{"compound": "the gas-phase dissociation AsH(NH2) → As(NH2) + H", "method": "B2GP-PLYP-D3(BJ)//ωB97X-D3(BJ)", "remark": "not checked against measurements; a ground state's spin is unsure", "bond strength (BDE, 0 K) [eV]": 2.81}
{"compound": "amorphous SiO2 with 4.1 Si-CH3 per nm²", "system": "etch step (*O)3Si(CH3) + HF(g) → (*O)3SiF + CH4(g) (HF replacing CH3), at a site where one Si atom starts bonded to O at 1.62, O at 1.64, O at 1.67, C at 1.85 Å, 1.45 nm² cell", "method": "rev-vdW-DF2//r²SCAN+rVV10", "remark": "not checked against measurements; may include the release of crowding strain; one patch of a glass that a learned potential made; one site of one small amorphous model", "reaction energy ΔE = E(separated products) − E(separated reactants) [eV]": -1.58, "energy of reaction from the isolated reactants to the adsorbed products, without desorption [eV]": -1.78, "ΔE_des of the gaseous product [eV]": 0.20}
{"compound": "ε-Au3In", "system": "(110) top surface, current along [001], single crystal with fully diffuse surfaces, with the a axis shorter than b", "method": "r²SCAN + a Boltzmann size-effect model", "remark": "not checked against measurements; its bulk resistivity comes from a calculation that missed its lab check", "resistivity of a 5 nm wide square wire at 295 K [μΩ-cm]": 31.8, "resistivity of a 10 nm wide square wire at 295 K [μΩ-cm]": 22.7, "resistivity of a 20 nm wide square wire at 295 K [μΩ-cm]": 17.6}
{"compound": "beta-Si3N4", "system": "oxygen–phosphorus defect pair (O_N–P_Si), charge -1, spin 1/2, on the N site with 3 Si at a mean 1.73 Å, about C1 symmetry, nucleus: N with 2 Si at 1.64 to 1.65 Å, 2.45 Å from the atom with the most spin", "method": "hybrid DFT (HSE06)", "remark": "this charge is never the stable one", "a_iso(¹⁴N) [MHz]": 35.4, "axial part b of the ¹⁴N hyperfine interaction (A∥ = a_iso + 2b) [MHz]": 4.54, "quadrupolar coupling constant C_Q for nitrogen-14 [MHz]": -1.35, "asymmetry parameter of the electric-field-gradient (EFG) tensor": 0.52, "Voronoi atomic spin population ρ [electrons]": 0.103, "spin-up minus spin-down s occupation in the atom's PAW sphere [electrons]": 0.012}
{"compound": "reaction Ti(N(CH3)2)2* + H* → Ti(N(CH3)2)* + HN(CH3)2* on Si/Ti-terminated C54-TiSi2(131) (axes a < b < c)", "method": "optB88-vdW//rev-vdW-DF2", "remark": "the same calculation in rev-vdW-DF2 missed its lab check; the saddle has no imaginary mode on a rigid slab; the surface itself rearranges; the saddle is only one stage's, and another may be higher; DFT didn't follow the whole path", "transition-state energy relative to the separately adsorbed reactants [eV]": 1.34}
{"compound": "amorphous In-Ga-O with In:Ga = 2:1", "system": "O atom (neighbours In at 2.06 Å (which has 3 O), In at 2.08 Å (5 O), In at 2.11 Å (5 O); 4.18 Å from the defect) at an O vacancy holding one H (charge 0; as H on metal; the missing O was bonded to 2 In and 1 Ga; nearest metals Ga at 1.9 Å, In at 2.2 Å, In at 2.3 Å, In at 3.4 Å and In at 3.5 Å)", "method": "DFT (r2SCAN)", "remark": "not checked against measurements; a learned potential made the glass; this form is never the stable one in HSE06", "isotropic hyperfine interaction constant of the ¹⁷O nucleus [MHz]": -58.4, "principal ¹⁷O hyperfine coupling constant of smallest magnitude [MHz]": -42.0, "¹⁷O hyperfine principal value (intermediate in magnitude) [MHz]": -42.4, "oxygen-17 principal hyperfine parameter A of largest magnitude [MHz]": -90.8}
{"compound": "isolated W adatom on H-passivated Si(110) with one H per top-layer Si atom", "system": "including any reaction with the surface", "method": "DFT-PBEsol", "remark": "the same calculation in r2SCAN+rVV10 missed its lab check; it reacts with the surface, and a lower structure may well be missing", "energy required to remove the adatom from the surface to vacuum as a free atom [eV]": 6.28}
{"compound": "B-doped wurtzite Al0.75Sc0.25N with B on 8.33% of cation sites", "system": "(0001) film at -2% biaxial strain, one quasi-random Al32Sc12B4N48 cell", "method": "r²SCAN+rVV10", "remark": "this method missed its lab check", "ε∞ (E ⊥ c)": 4.89, "ε_zz^∞ (z ∥ c)": 5.08}
{"compound": "a shorted capacitor of wurtzite AlN (0001) between Mo(110) electrodes", "system": "10 cation planes thick, bcc Mo strained to fit the film, abrupt single-domain model, planes counted from the interface that the polarization points away from", "method": "r²SCAN+rVV10", "remark": "not checked against measurements", "electronic density of states D(E_F) in cation layer 1 [per eV per cation]": 0.0086, "electronic density of states D(E_F) in cation layer 2 [per eV per cation]": 0.00066, "electronic density of states D(E_F) in cation layer 3 [per eV per cation]": 6.7e-05, "electronic density of states D(E_F) in cation layer 4 [per eV per cation]": 6.9e-06, "electronic density of states D(E_F) in cation layer 5 [per eV per cation]": 1.5e-06, "electronic density of states D(E_F) in cation layer 6 [per eV per cation]": 5e-06}
{"compound": "Al_Si defect 4.9 Å beneath the Ni/Si-terminated (111) surface of NiSi", "system": "axes b < a < c", "method": "RPBE on rescaled rev-vdW-DF2 geometries", "remark": "the same calculation in rev-vdW-DF2 missed its lab check on pure metals", "substitution energy E_sub (Al on the Si site, elemental solid reference states) [eV]": -0.10}
{"compound": "W", "space_group": "Im-3m", "system": "in shear on (123) along [11-1], other stresses relaxed", "method": "RPBE", "remark": "the same calculation in r2SCAN missed its lab check", "ideal shear strength (ISS) taken as the first peak in true stress [GPa]": 19.1}
{"compound": "Ga DB (As_2O back-bonded) near Al2O3/In0.5Ga0.5As(001) with cation termination", "system": "0.5 Å into the In0.5Ga0.5As from interface 2, the lower cation-terminated (001) face of In0.5Ga0.5As against Al2O3, total charge 0, reaction: Ga-H + H′2 → Ga-H′ + HH′", "method": "hybrid DFT (HSE06)", "remark": "one path at one site in one model; not checked against measurements", "back-reaction barrier, E_b,rev [eV]": 0.76}